ReCl₆ (space group R3̄)
functional: r²SCAN+rVV10
PDOS(EF) of rhenium 5d orbitals per eV per atom of Re: 1.69
PDOS(EF) of chlorine 3p orbitals per eV per atom of Cl: 0.29

V₂Ni₃Ru (space group Cmmm)
functional: r²SCAN
PDOS(EF) of vanadium 3d orbitals per eV per atom of V: 1.19
PDOS(EF) of nickel 3d orbitals per eV per atom of Ni: 0.69
PDOS(EF) of ruthenium 4d orbitals per eV per atom of Ru: 0.63

Fe₅Co₃ (space group Im3̄m)
functional: r²SCAN
PDOS(EF) of iron 3d orbitals per eV per atom of Fe: 0.18
PDOS(EF) of cobalt 3d orbitals per eV per atom of Co: 0.15

IrPd₃Pt₄ (space group I4/mmm)
functional: r²SCAN
PDOS(EF) of iridium 5d orbitals per eV per atom of Ir: 2.07
PDOS(EF) of palladium 4d orbitals per eV per atom of Pd: 1.56
PDOS(EF) of platinum 5d orbitals per eV per atom of Pt: 1.28